Calculated properties

With r²SCAN+U+rVV10, we obtain for CsMnBr3 (caesium manganese bromide) (P63/mmc) a m*_DOS,e of 2.89 mₑ, a closest approach in energy of the next band to the lowest conduction band in the vicinity of the CBM of 0.00 eV, a m*e along the lightest axis of 2.70 mₑ, a maximum directional electron effective mass of 18.72 mₑ, a splitting between the lowest and next conduction bands at the conduction band minimum of 0.14 eV and a DOS effective mass md* for holes of 6.30 mₑ.
With r²SCAN+rVV10, we obtain for CdZnSi2Sb4 (I-4) a m*_DOS,e of 0.33 mₑ, a m*e along the lightest axis of 0.17 mₑ, a maximum directional electron effective mass of 0.18 mₑ, a splitting between the lowest and next conduction bands at the conduction band minimum of 0.34 eV, a DOS effective mass md* for holes of 0.45 mₑ and a minimum eigenvalue of the hole effective-mass tensor of 0.27 mₑ.
With r²SCAN+rVV10, we obtain for orthorhombic Cu3AsS4 a m*_DOS,e of 0.16 mₑ, a m*e along the lightest axis of 0.18 mₑ, a maximum directional electron effective mass of 0.26 mₑ, a splitting between the lowest and next conduction bands at the conduction band minimum of 0.31 eV, a DOS effective mass md* for holes of 1.15 mₑ and a minimum eigenvalue of the hole effective-mass tensor of 0.62 mₑ.
With r²SCAN+rVV10, we obtain for CsLaCdTe3 (Cmcm) a m*_DOS,e of 1.01 mₑ, a m*e along the lightest axis of 0.36 mₑ, a maximum directional electron effective mass of 1.84 mₑ, a splitting between the lowest and next conduction bands at the conduction band minimum of 0.21 eV, a DOS effective mass md* for holes of 1.07 mₑ and a minimum eigenvalue of the hole effective-mass tensor of 0.30 mₑ.
Calculations on CrSb2S4Br (C2/m) with r²SCAN+rVV10 yield a m*_DOS,e of 2.32 mₑ, a m*e along the lightest axis of 1.15 mₑ, a maximum directional electron effective mass of 2.28 mₑ, a splitting between the lowest and next conduction bands at the conduction band minimum of 0.43 eV, a DOS effective mass md* for holes of 0.91 mₑ and a minimum eigenvalue of the hole effective-mass tensor of 0.40 mₑ.
Calculations on WMoS4 (P-6m2) with r²SCAN+D4 yield a m*_DOS,e of 2.15 mₑ, a closest approach in energy of the next band to the lowest conduction band in the vicinity of the CBM of 0.37 eV, a m*e along the lightest axis of 0.48 mₑ, a maximum directional electron effective mass of 21.97 mₑ, a splitting between the lowest and next conduction bands at the conduction band minimum of 0.37 eV and a DOS effective mass md* for holes of 0.73 mₑ.
Calculations on Sb2Se2S (R-3m) with r²SCAN+rVV10 yield a m*_DOS,e of 0.13 mₑ, a m*e along the lightest axis of 0.15 mₑ, a maximum directional electron effective mass of 0.15 mₑ, a splitting between the lowest and next conduction bands at the conduction band minimum of 0.88 eV, a DOS effective mass md* for holes of 0.17 mₑ and a minimum eigenvalue of the hole effective-mass tensor of 0.14 mₑ.
With r²SCAN+rVV10, we obtain for Ag2TeBr6 (C2/m) a m*_DOS,e of 2.73 mₑ, a m*e along the lightest axis of 0.53 mₑ, a maximum directional electron effective mass of 3.35 mₑ, a splitting between the lowest and next conduction bands at the conduction band minimum of 0.58 eV, a DOS effective mass md* for holes of 3.95 mₑ and a minimum eigenvalue of the hole effective-mass tensor of 1.61 mₑ.
With r²SCAN, we obtain for LiMgCd3P3 (Cm) a m*_DOS,e of 0.11 mₑ, a m*e along the lightest axis of 0.10 mₑ, a maximum directional electron effective mass of 0.13 mₑ, a splitting between the lowest and next conduction bands at the conduction band minimum of 1.36 eV, a DOS effective mass md* for holes of 0.67 mₑ and a minimum eigenvalue of the hole effective-mass tensor of 0.15 mₑ.
Calculations on Tl2HgGeS4 (I-42m) with r²SCAN+rVV10 yield a m*_DOS,e of 0.62 mₑ, a m*e along the lightest axis of 0.37 mₑ, a maximum directional electron effective mass of 0.83 mₑ, a splitting between the lowest and next conduction bands at the conduction band minimum of 1.31 eV, a DOS effective mass md* for holes of 1.03 mₑ and a minimum eigenvalue of the hole effective-mass tensor of 0.58 mₑ.
Calculations on AcCdSnH (P3m1) with r²SCAN+rVV10 yield a m*_DOS,e of 0.28 mₑ, a m*e along the lightest axis of 0.20 mₑ, a maximum directional electron effective mass of 0.38 mₑ, a splitting between the lowest and next conduction bands at the conduction band minimum of 2.49 eV, a DOS effective mass md* for holes of 0.25 mₑ and a minimum eigenvalue of the hole effective-mass tensor of 0.10 mₑ.
Calculations on CaBi2Br2 (R-3m) with r²SCAN+rVV10 yield a m*_DOS,e of 0.11 mₑ, a m*e along the lightest axis of 0.06 mₑ, a maximum directional electron effective mass of 0.40 mₑ, a splitting between the lowest and next conduction bands at the conduction band minimum of 1.62 eV, a DOS effective mass md* for holes of 1.46 mₑ and a minimum eigenvalue of the hole effective-mass tensor of 0.25 mₑ.
With r²SCAN+rVV10, we obtain for Cu4ZrTe4 (P-43m) a m*_DOS,e of 2.96 mₑ, a m*e along the lightest axis of 1.01 mₑ, a maximum directional electron effective mass of 1.01 mₑ, a splitting between the lowest and next conduction bands at the conduction band minimum of 0.27 eV, a DOS effective mass md* for holes of 5.88 mₑ and a minimum eigenvalue of the hole effective-mass tensor of 1.21 mₑ.
With r²SCAN+rVV10, we obtain for CsAgTe (P63/mmc) a m*_DOS,e of 0.15 mₑ, a m*e along the lightest axis of 0.10 mₑ, a maximum directional electron effective mass of 0.43 mₑ, a splitting between the lowest and next conduction bands at the conduction band minimum of 0.62 eV, a DOS effective mass md* for holes of 0.97 mₑ and a minimum eigenvalue of the hole effective-mass tensor of 0.27 mₑ.
With r²SCAN+rVV10, we obtain for Cs2BaSnTe4 (I-42m) a m*_DOS,e of 0.44 mₑ, a m*e along the lightest axis of 0.40 mₑ, a maximum directional electron effective mass of 0.51 mₑ, a splitting between the lowest and next conduction bands at the conduction band minimum of 1.60 eV, a DOS effective mass md* for holes of 2.77 mₑ and a minimum eigenvalue of the hole effective-mass tensor of 1.67 mₑ.
Calculations on Mg3(BO3)2 (R-3c) with r²SCAN+rVV10 yield a m*_DOS,e of 0.47 mₑ, a m*e along the lightest axis of 0.37 mₑ, a maximum directional electron effective mass of 0.53 mₑ, a splitting between the lowest and next conduction bands at the conduction band minimum of 2.03 eV, a DOS effective mass md* for holes of 3.27 mₑ and a minimum eigenvalue of the hole effective-mass tensor of 1.05 mₑ.